Task: estimate the PBEsol result for LaAgCdP2 [P3m1].
Answer: electron effective mass m* 0.34 mₑ

Task: estimate the rVV10 result for PtS₆Se₂Sn₃ [P3m1] (+2.4% strain applied along the [112̄0] axis) (remark: without LO-TO splitting).
Answer: maximum zone-center phonon frequency (no LO-TO splitting) 319 cm^-1

Q: What does MACE-MPA-0+D3(BJ) (machine-learned potential) give for ClI₂Rh [C2/m]?
A: The bulk modulus is 17 GPa.

Task: estimate the AFQMC result for HLi₃Te [Pm3̄m].
Answer: E_coh 2.844 eV/atom

Task: estimate the WC result for LiNa₂RbS₂ [P4mm].
Answer: electron effective mass m* 0.31 mₑ

Task: estimate the HSE06 result for Cd₂Cs₂Li₂SeTe₃ [C2].
Answer: mean nearest-neighbour (NN) distance of tellurium for a coordination number of 4 2.862 Å and mean nearest-neighbour (NN) distance of selenium for a coordination number of 4 2.674 Å

Task: estimate the MACE-MPA-0 (machine-learned potential) result for Na₂O₄PTl [Imm2].
Answer: ΔEf -2.0 eV/atom

Task: estimate the PBEsol result for Ba₂LaO₆Zr [C2/m] (remark: without LO-TO splitting).
Answer: maximum zone-center phonon frequency (no LO-TO splitting) 673 cm^-1